Simulation summary

compound, symmetry, functional, mean electron effective mass [electron masses]
monoclinic ordered Ga0.5Al0.5N, Cm, PBEsol, 0.25
monoclinic ordered CuIn0.5Al0.5O2, P2/m, PBEsol, 0.58